bare Au(111), band of the antisymmetric deformation of CH3 bonded to N (4 modes per cell) at the reacting site after the step SiMe3(NMe2) → SiMe3* + NMe2*, 1.2 nm² cell
functional: rev-vdW-DF2
remark: such values missed their lab check in r2SCAN+rVV10; the real surface's full reconstruction is left out; the product may have lower forms
intensity-weighted mean harmonic frequency: 1420 cm^-1

Ga-Zn-O in the amorphous phase (Ga:Zn at. ratio 1:1), O atom (bonded to 2 Ga and 2 Zn; to 1 Ga and 2 Zn without the defect; 1.99 Å from the defect) at an O vacancy holding two H (charge +2; as one H on metal and a hydroxyl; the missing O was bonded to 2 Ga and 1 Zn; nearest metals Ga at 1.5 Å, Zn at 2.4 Å, Ga at 2.5 Å, Zn at 3.1 Å and Zn at 3.3 Å)
functional: r2SCAN meta-GGA
remark: not checked against measurements; a learned potential made the glass; without the cell's charged background, about 0.2 eV higher per unit of positive charge; with the core hole its sign may differ
initial-state O 1s binding energy relative to the average for oxygen in the defect-free film: 0.54 eV
initial-state O 1s core-level binding energy shift relative to the same atom in the defect-free structure: 0.85 eV

isolated Co adatom on one Ru layer pseudomorphic with Rh(111)
functional: DFT (PBEsol)
remark: the added element's arrangement is assumed
minimum adatom–Ru distance in the ground-state adsorption geometry: 2.31 Å
zad − z_top(clean) at the lowest-energy site: 1.63 Å
Bader charge at the lowest-energy site: 0.14 e
abs(ms) of the adatom from Hirshfeld partitioning, lowest-energy adsorption site: 1.64 Bohr magnetons
E_hcp − E_fcc: -0.169 eV

In-Zn-O in the amorphous phase (In:Zn at. ratio 1:3), O atom (bonded to 3 Zn; to 4 Zn without the defect; 1.91 Å from the defect) at interstitial H (charge +1; as a hydroxyl; nearest metals Zn at 2.4 Å, Zn at 2.4 Å, Zn at 2.6 Å, In at 2.6 Å and In at 2.9 Å)
functional: LAK on r2SCAN geometries
remark: such values missed their lab check; a learned potential made the glass; the sign means little, as η is near 1
¹⁷O quadrupolar coupling constant C_Q: 1.26 MHz

copper (Cu) [Fm-3m, no. 225], Br randomly substituted for Cu, 5.8 per 100 lattice sites
functional: DFT (PBEsol)
g(EF), electronic density of states per atom at the Fermi level: 0.29 states/(eV atom)

gas-phase dissociative electron attachment e⁻ + SiMe3(tBu) → SiMe2(tBu) + CH3⁻
functional: CCSD(T)//ωB97X-D3(BJ)
remark: not checked against measurements
thermochemical threshold at 0 K: 3.88 eV

monoclinic (P21/c) ZrO2 with Y on 3.12% of the cation sites, Gd on 3.12% of the cation sites and compensating vacancies on 1.56% of the O sites, stress-free, one quasi-random Zr30YGdO63 cell
functional: HSE06 on r2SCAN+rVV10 geometries
remark: not checked against measurements; 4f levels left out
calculated Eg (counting any defect levels): 5.2 eV

NH-terminated TiN(111) (1 ML of NH on the sites of the next N layer), Ti atom (in C7H13N2Ti; bonded to 2 N and 5 C, and to N of the surface) of the adsorbed product of the step N-Ti(C5H5)(NMe2)2* + NH3 → N-Ti(C5H5)(NH2)(NMe2)* + HNMe2 (earlier: TiCp(NMe2)3 binds at N-H and loses NMe2 as HNMe2), coverage 1.08 per nm²
functional: RPBE ΔSCF on r2SCAN+rVV10 geometries
remark: its lab check passed, but had no case like this; an idealized termination; its calibration, in a metal, may not carry over; the product may have lower forms; less sure for a transition metal in a compound
binding energy of the Ti 2p3/2 photoemission line (zero at the Fermi level, calibrated using one measured line): 455.66 eV

reaction Cu(iPr-amd)* + H* → Cu* + HiPr-amd* on Al/Cu-terminated η2-CuAl(001) (axes b < c < a), HiPr-amd: N,N'-diisopropylacetamidine, iPr-amd: N,N'-diisopropylacetamidinate
functional: harmonic transition-state theory on r2SCAN+rVV10//rev-vdW-DF2
remark: the same calculation in rev-vdW-DF2 missed its lab check on barriers
log10 of the forward rate constant in s⁻¹ at 200 °C, per site at unit coverages: -1.6
log10 of the forward rate constant in s⁻¹ at 300 °C, per site at unit coverages: 0.9
log10 of the forward rate constant in s⁻¹ at 400 °C, per site at unit coverages: 2.7
common logarithm of the rate constant of the back reaction in s⁻¹ per site, at 300 °C and unit coverages: 6.9

(111) surface of germanium with every outermost atom terminated by a single hydrogen atom, etch step (*Ge)3GeH + F(g) → (*Ge)3Ge• + HF(g) (F• taking H), 1.25 nm² cell
functional: RPBE//r2SCAN+rVV10
remark: r2SCAN+rVV10 missed its lab check on barriers; a lower path may exist; a state is metallic, and so sensitive to the k-mesh; no saddle was found; semilocal DFT tends to lower or remove radicals' barriers
overall activation barrier including desorption (largest uphill energy difference from any state to a later one): 0.13 eV

SiH3N(CH3)2 adsorbed on the NiSi (010) facet terminated by nickel and silicon (b axis shortest, c axis longest)
functional: rev-vdW-DF2
remark: this method missed its lab check on binding energies; some starts fell apart, so it may be short-lived
harmonic ΔG_ads at 200 °C, 10 Pa: -0.27 eV
harmonic ΔG_ads at 300 °C, 10 Pa: 0.03 eV
harmonic ΔG_ads at 400 °C, 10 Pa: 0.33 eV

ordered Hf0.5Zr0.5O2 [Pc, no. 7], complex of aluminum incorporated on the zirconium sublattice and interstitial hydrogen (Al_Zr–H_i), polar orthorhombic phase, Hf and Zr in alternate (001) planes, charge -1, spin 1/2, about C1 symmetry, nucleus: Al with 6 O at 1.88 to 2.04 Å, part of the defect, 3.91 Å from the atom with the most spin
functional: HSE06 hybrid DFT
remark: this charge is never the stable one; the isotropic part lacks core polarization
aluminum-27 A-tensor principal value closest to zero: 0.64 MHz
intermediate-magnitude principal component of A(²⁷Al): 0.95 MHz
largest-magnitude principal value of the ²⁷Al hyperfine tensor: 1.73 MHz

titanium diboride (TiB2) [P6/mmm, no. 191], interstitial niobium (Nb_i)
functional: RPBE on r2SCAN geometries
remark: not checked against measurements; may not be converged with the cell's size; it pushes an atom of Ti off its site
heat of solution of Nb from bulk niobium: 11.27 eV

GaN (0001) face bearing NH3 on one in four first-layer Ga atoms and NH2 on all the others, once Cl has displaced 1.0 NH2/nm², reaction NH2(surface) + 1/2 Cl2(g) → Cl(surface) + 1/2 N2(g) + H2(g), 1.05 nm² cell
functional: HSE06//r2SCAN+rVV10
remark: not checked against measurements; the polar slab has an unscreened field
avg. reaction energy, zero to current coverage: -1.19 eV

boron nitride (BN), B primary knock-on atom (PKA), hexagonal BN structure, bonded to 3 N, 192-atom cell at 0 K, at r2SCAN+rVV10's lattice, kicked along [1 -0.49 -0.51 -0.02], 31° from pointing at a bonded neighbour, on a line that passes 0.1 Å from the B atom 2.5 Å ahead, one trajectory after a recoil of 67.5 eV
functional: RPBE on r2SCAN geometries
remark: not checked against measurements
stored energy of the relaxed damage: 13.79 eV

clean Si-Co-Si trilayer-terminated CoSi2(111), surface Co atom (bonded to 7 Si, and to Ti of the adsorbate; 0.6 Å below the adsorbate-free surface's top heavy atom) beside reacted TiI4 (split into I3Ti (on Co and Si) and I (on Co and Si)), coverage 0.91 per nm²
functional: PBEsol ΔSCF on r2SCAN+rVV10 geometries
remark: its lab check passed, but had no case like this; other products may be lower
Co 2p3/2 CLS relative to the substrate component: -0.11 eV